{"compound": "BaCa2(AsO4)2", "space_group": "R-3", "system": "electrons", "method": "r²SCAN with spin–orbit coupling", "Seebeck coefficient S at T = 300 K and doping concentration 1e+18 cm⁻³ [uV/K]": -392, "Seebeck coefficient S at T = 300 K and doping concentration 1e+19 cm⁻³ [uV/K]": -203, "Seebeck coefficient S at T = 300 K and doping concentration 1e+20 cm⁻³ [uV/K]": -63}
{"compound": "BiIn3S4", "space_group": "Cc", "system": "valence-band holes", "method": "HSE06 with spin–orbit coupling", "Seebeck coefficient S at T = 300 K and doping concentration 1e+18 cm⁻³ [uV/K]": 541, "Seebeck coefficient S at T = 300 K and doping concentration 1e+19 cm⁻³ [uV/K]": 347, "Seebeck coefficient S at T = 300 K and doping concentration 1e+20 cm⁻³ [uV/K]": 181, "Seebeck coefficient S at T = 300 K and doping concentration 1e+21 cm⁻³ [uV/K]": 65}